RPBE//rev-vdW-DF2 gives the reaction Zr(N(CH3)2)2(Cp)* → Zr(N(CH3)2)(Cp)* + N(CH3)2* on Al-terminated D023-ZrAl3(110) a forward barrier E_a,fwd, referenced to the adsorbed reactant of 0.66 eV.